First-principles data

TiMo3Fe8 intermetallic (space group P3m1, no. 156) by DFT-LDA => atomic volume 11.4 Å^3/atom
hafnium scandium nitride (Hf2ScN3) (space group Immm, no. 71) by DFT (PBEsol) => atomic volume 11.2 Å^3/atom
potassium titanium zirconium oxide (KTiZr2O6) (space group Amm2, no. 38) by MACE-MPA-0 (machine-learned potential) (remark: doubtful: it relaxed to a cell whose proportions differ from the given one's by over 8%) => atomic volume 20.5 Å^3/atom
cadmium zinc sulfide (CdZnS2) (space group P3m1, no. 156) by PET-OMAD-S (machine-learned potential) => atomic volume 21.9 Å^3/atom